Simulation summary

DFT (LDA) gives NbCo2Al (No. 123) a softest optical mode frequency at q = 0 (negative if unstable) of 166.5 cm^-1.